First-principles data

RPBE predicts that RuScSi [Pnma] (remark: not checked against measurements) has a ballistic conductance per area (across the (111) plane) of 0.602 ×10¹⁵ S/m² and a ballistic conductance per area (mean over all planes) of 0.545 ×10¹⁵ S/m².

LAK gives CsTe2O6 [Fd-3m] (r2SCAN structure) (remark: its Fermi surface is small, so slight doping could change this greatly) a ballistic conductance per area (across the (001) plane) of 0.0420 ×10¹⁵ S/m², a ballistic conductance per area (across the (110) plane) of 0.0463 ×10¹⁵ S/m² and a ballistic conductance per area (across the (111) plane) of 0.0482 ×10¹⁵ S/m².

DFT-PBEsol predicts that SnHgSr [P63mc] (DFT-r2SCAN optimised crystal structure) has a ballistic conductance per area (across the (0001) plane) of 0.0835 ×10¹⁵ S/m², a ballistic conductance per area (across the (10-10) plane) of 0.112 ×10¹⁵ S/m², a ballistic conductance per area (across the (11-20) plane) of 0.113 ×10¹⁵ S/m² and a ballistic conductance per area (across the (10-11) plane) of 0.108 ×10¹⁵ S/m².

hybrid DFT (HSE06) gives delta-YH2 [Fm-3m] (DFT-r2SCAN optimised crystal structure) a ballistic conductance per area (across the (001) plane) of 0.458 ×10¹⁵ S/m², a ballistic conductance per area (across the (110) plane) of 0.494 ×10¹⁵ S/m² and a ballistic conductance per area (across the (111) plane) of 0.524 ×10¹⁵ S/m².

hybrid DFT (HSE06) gives HgTl [Pm-3m] (r2SCAN structure) a ballistic conductance per area (across the (001) plane) of 0.817 ×10¹⁵ S/m², a ballistic conductance per area (across the (110) plane) of 0.853 ×10¹⁵ S/m² and a ballistic conductance per area (across the (111) plane) of 0.855 ×10¹⁵ S/m².

hybrid DFT (HSE06) gives LaTe2 [Pma2] (structure optimized with r2SCAN, axes chosen so that c > a > b) (remark: without dispersion, so weakly bound layers or chains may lie too far apart; its Fermi surface is small, so slight doping could change this greatly) a ballistic conductance per area (across the (111) plane) of 0.00763 ×10¹⁵ S/m².

DFT (r2SCAN) gives Mo3NiB3 [Cmcm] (r2SCAN structure, axes a < b < c) a ballistic conductance per area (across the (001) plane) of 0.490 ×10¹⁵ S/m², a ballistic conductance per area (across the (100) plane) of 0.488 ×10¹⁵ S/m², a ballistic conductance per area (across the (010) plane) of 0.529 ×10¹⁵ S/m², a ballistic conductance per area (across the (110) plane) of 0.503 ×10¹⁵ S/m², a ballistic conductance per area (across the (101) plane) of 0.491 ×10¹⁵ S/m² and a ballistic conductance per area (across the (011) plane) of 0.538 ×10¹⁵ S/m².

r2SCAN+SOC predicts that AlPd [P213] (remark: not checked against measurements) has a ballistic conductance per area (across the (001) plane) of 0.402 ×10¹⁵ S/m², a ballistic conductance per area (across the (110) plane) of 0.394 ×10¹⁵ S/m², a ballistic conductance per area (across the (111) plane) of 0.406 ×10¹⁵ S/m² and a ballistic conductance per area (mean over all planes) of 0.402 ×10¹⁵ S/m².

LAK gives PtMgSr [Pnma] (structure optimized with r2SCAN, axes chosen so that c > a > b) a ballistic conductance per area (across the (001) plane) of 0.299 ×10¹⁵ S/m², a ballistic conductance per area (across the (100) plane) of 0.286 ×10¹⁵ S/m², a ballistic conductance per area (across the (010) plane) of 0.339 ×10¹⁵ S/m², a ballistic conductance per area (across the (110) plane) of 0.355 ×10¹⁵ S/m², a ballistic conductance per area (across the (101) plane) of 0.288 ×10¹⁵ S/m² and a ballistic conductance per area (across the (011) plane) of 0.342 ×10¹⁵ S/m².

hybrid DFT (HSE06) gives L12 Rh3V (DFT-r2SCAN optimised crystal structure) a ballistic conductance per area (across the (001) plane) of 0.766 ×10¹⁵ S/m², a ballistic conductance per area (across the (110) plane) of 0.720 ×10¹⁵ S/m² and a ballistic conductance per area (across the (111) plane) of 0.730 ×10¹⁵ S/m².

LAK gives TaRh2 [Pnma] (r2SCAN structure, axes b < a < c) a ballistic conductance per area (across the (001) plane) of 0.372 ×10¹⁵ S/m², a ballistic conductance per area (across the (100) plane) of 0.250 ×10¹⁵ S/m², a ballistic conductance per area (across the (010) plane) of 0.299 ×10¹⁵ S/m², a ballistic conductance per area (across the (110) plane) of 0.276 ×10¹⁵ S/m², a ballistic conductance per area (across the (101) plane) of 0.286 ×10¹⁵ S/m² and a ballistic conductance per area (across the (011) plane) of 0.310 ×10¹⁵ S/m².

LAK predicts that AlNb2C MAX phase [P63/mmc] (DFT-r2SCAN optimised crystal structure) has a ballistic conductance per area (across the (0001) plane) of 0.251 ×10¹⁵ S/m², a ballistic conductance per area (across the (10-10) plane) of 0.656 ×10¹⁵ S/m², a ballistic conductance per area (across the (11-20) plane) of 0.667 ×10¹⁵ S/m² and a ballistic conductance per area (across the (10-11) plane) of 0.648 ×10¹⁵ S/m².

DFT (r2SCAN) predicts that InNi2Sc [Fm-3m] (remark: not checked against measurements) has a ballistic conductance per area (across the (001) plane) of 0.735 ×10¹⁵ S/m², a ballistic conductance per area (across the (110) plane) of 0.820 ×10¹⁵ S/m², a ballistic conductance per area (across the (111) plane) of 0.879 ×10¹⁵ S/m² and a ballistic conductance per area (mean over all planes) of 0.816 ×10¹⁵ S/m².

r2SCAN+SOC predicts that PtCuAsS2 [Cmc21] (r²SCAN geometry, a < c < b setting) (remark: its Fermi surface is small, so slight doping could change this greatly; it has a gap, or nearly one, in some functional, so may be no metal) has a ballistic conductance per area (across the (001) plane) of 0.0146 ×10¹⁵ S/m², a ballistic conductance per area (across the (100) plane) of 0.0179 ×10¹⁵ S/m², a ballistic conductance per area (across the (010) plane) of 0.0129 ×10¹⁵ S/m², a ballistic conductance per area (across the (110) plane) of 0.0178 ×10¹⁵ S/m², a ballistic conductance per area (across the (101) plane) of 0.0171 ×10¹⁵ S/m² and a ballistic conductance per area (across the (011) plane) of 0.0145 ×10¹⁵ S/m².

DFT (r2SCAN) gives ZrGe2 [Cmcm] (structure optimized with r2SCAN, axes chosen so that b > a > c) a ballistic conductance per area (across the (001) plane) of 0.368 ×10¹⁵ S/m², a ballistic conductance per area (across the (100) plane) of 0.344 ×10¹⁵ S/m², a ballistic conductance per area (across the (010) plane) of 0.172 ×10¹⁵ S/m², a ballistic conductance per area (across the (110) plane) of 0.337 ×10¹⁵ S/m², a ballistic conductance per area (across the (101) plane) of 0.339 ×10¹⁵ S/m² and a ballistic conductance per area (across the (011) plane) of 0.361 ×10¹⁵ S/m².

hybrid DFT (HSE06) predicts that KAu4Sn6 [Fddd] (r2SCAN structure, axes a < b < c) has a ballistic conductance per area (across the (111) plane) of 0.326 ×10¹⁵ S/m².

DFT-PBEsol predicts that Pd2CaSi2 [I4/mmm] (DFT-r2SCAN optimised crystal structure) has a ballistic conductance per area (across the (001) plane) of 0.613 ×10¹⁵ S/m², a ballistic conductance per area (across the (100) plane) of 0.682 ×10¹⁵ S/m², a ballistic conductance per area (across the (110) plane) of 0.668 ×10¹⁵ S/m², a ballistic conductance per area (across the (101) plane) of 0.684 ×10¹⁵ S/m² and a ballistic conductance per area (across the (111) plane) of 0.681 ×10¹⁵ S/m².

hybrid DFT (HSE06) predicts that Ti3B4 [Immm] (relaxed using the r2SCAN functional, a the shortest axis and c the longest) has a ballistic conductance per area (across the (001) plane) of 0.363 ×10¹⁵ S/m², a ballistic conductance per area (across the (100) plane) of 0.701 ×10¹⁵ S/m², a ballistic conductance per area (across the (010) plane) of 0.398 ×10¹⁵ S/m², a ballistic conductance per area (across the (110) plane) of 0.592 ×10¹⁵ S/m², a ballistic conductance per area (across the (101) plane) of 0.690 ×10¹⁵ S/m² and a ballistic conductance per area (across the (011) plane) of 0.400 ×10¹⁵ S/m².

LAK gives HgPdLa [P-62m] (DFT-r2SCAN optimised crystal structure) a ballistic conductance per area (across the (0001) plane) of 0.530 ×10¹⁵ S/m², a ballistic conductance per area (across the (10-10) plane) of 0.340 ×10¹⁵ S/m², a ballistic conductance per area (across the (11-20) plane) of 0.342 ×10¹⁵ S/m² and a ballistic conductance per area (across the (10-11) plane) of 0.499 ×10¹⁵ S/m².

r2SCAN+SOC gives Y3Tl5 [Cmcm] (r2SCAN structure, axes b < a < c) a ballistic conductance per area (across the (111) plane) of 0.271 ×10¹⁵ S/m².

hybrid DFT (HSE06) predicts that Ga3Nb2Hf3 [P63/mcm] (DFT-r2SCAN optimised crystal structure) has a ballistic conductance per area (across the (0001) plane) of 0.237 ×10¹⁵ S/m², a ballistic conductance per area (across the (10-10) plane) of 0.205 ×10¹⁵ S/m², a ballistic conductance per area (across the (11-20) plane) of 0.208 ×10¹⁵ S/m² and a ballistic conductance per area (across the (10-11) plane) of 0.249 ×10¹⁵ S/m².

DFT-PBEsol gives HgY [Pm-3m] (DFT-r2SCAN optimised crystal structure) a ballistic conductance per area (across the (001) plane) of 0.556 ×10¹⁵ S/m², a ballistic conductance per area (across the (110) plane) of 0.622 ×10¹⁵ S/m² and a ballistic conductance per area (across the (111) plane) of 0.634 ×10¹⁵ S/m².

r2SCAN+SOC predicts that Au2La [P6/mmm] (DFT-r2SCAN optimised crystal structure) (remark: the lattice has imaginary phonons at 295 K in one or more functionals) has a ballistic conductance per area (across the (0001) plane) of 0.413 ×10¹⁵ S/m², a ballistic conductance per area (across the (10-10) plane) of 0.600 ×10¹⁵ S/m², a ballistic conductance per area (across the (11-20) plane) of 0.612 ×10¹⁵ S/m² and a ballistic conductance per area (across the (10-11) plane) of 0.536 ×10¹⁵ S/m².

hybrid DFT (HSE06) predicts that dhcp La [P63/mmc] (r2SCAN structure) (remark: the structure isn't fully relaxed; the lattice has imaginary phonons at 295 K in one or more functionals) has a ballistic conductance per area (across the (0001) plane) of 0.619 ×10¹⁵ S/m², a ballistic conductance per area (across the (10-10) plane) of 0.554 ×10¹⁵ S/m², a ballistic conductance per area (across the (11-20) plane) of 0.554 ×10¹⁵ S/m² and a ballistic conductance per area (across the (10-11) plane) of 0.568 ×10¹⁵ S/m².

LAK predicts that Heusler Rh2CuSn [Fm-3m] (r2SCAN structure) has a ballistic conductance per area (across the (001) plane) of 0.588 ×10¹⁵ S/m², a ballistic conductance per area (across the (110) plane) of 0.540 ×10¹⁵ S/m² and a ballistic conductance per area (across the (111) plane) of 0.559 ×10¹⁵ S/m².

DFT (r2SCAN) predicts that Fe3C-type Pd3Si (structure optimized with r2SCAN, axes chosen so that b > a > c) has a ballistic conductance per area (across the (111) plane) of 0.245 ×10¹⁵ S/m².

DFT (r2SCAN) predicts that Zr3Te [I-4] (r2SCAN structure) has a ballistic conductance per area (across the (001) plane) of 0.150 ×10¹⁵ S/m², a ballistic conductance per area (across the (100) plane) of 0.181 ×10¹⁵ S/m², a ballistic conductance per area (across the (110) plane) of 0.185 ×10¹⁵ S/m², a ballistic conductance per area (across the (101) plane) of 0.162 ×10¹⁵ S/m² and a ballistic conductance per area (across the (111) plane) of 0.169 ×10¹⁵ S/m².

DFT (r2SCAN) predicts that C54 TiGe2 [Fddd] (axes labelled so that c > b > a) (remark: not checked against measurements) has a ballistic conductance per area (across the (111) plane) of 0.539 ×10¹⁵ S/m² and a ballistic conductance per area (mean over all planes) of 0.527 ×10¹⁵ S/m².

LAK gives Hg2Mg [I4/mmm] (DFT-r2SCAN optimised crystal structure) a ballistic conductance per area (across the (001) plane) of 0.489 ×10¹⁵ S/m², a ballistic conductance per area (across the (100) plane) of 0.583 ×10¹⁵ S/m², a ballistic conductance per area (across the (110) plane) of 0.601 ×10¹⁵ S/m², a ballistic conductance per area (across the (101) plane) of 0.579 ×10¹⁵ S/m² and a ballistic conductance per area (across the (111) plane) of 0.599 ×10¹⁵ S/m².

r2SCAN+SOC predicts that naldrettite (Pd2Sb) (r²SCAN geometry, a < c < b setting) has a ballistic conductance per area (across the (111) plane) of 0.274 ×10¹⁵ S/m².

RPBE gives hexagonal NbSi2 (remark: not checked against measurements) a ballistic conductance per area (across the (0001) plane) of 0.354 ×10¹⁵ S/m², a ballistic conductance per area (across the (10-10) plane) of 0.352 ×10¹⁵ S/m², a ballistic conductance per area (across the (11-20) plane) of 0.363 ×10¹⁵ S/m², a ballistic conductance per area (across the (10-11) plane) of 0.379 ×10¹⁵ S/m² and a ballistic conductance per area (mean over all planes) of 0.372 ×10¹⁵ S/m².

LAK predicts that MgPt5As [P4/mmm] (r2SCAN structure) has a ballistic conductance per area (across the (001) plane) of 0.407 ×10¹⁵ S/m², a ballistic conductance per area (across the (100) plane) of 0.453 ×10¹⁵ S/m², a ballistic conductance per area (across the (110) plane) of 0.463 ×10¹⁵ S/m², a ballistic conductance per area (across the (101) plane) of 0.455 ×10¹⁵ S/m² and a ballistic conductance per area (across the (111) plane) of 0.462 ×10¹⁵ S/m².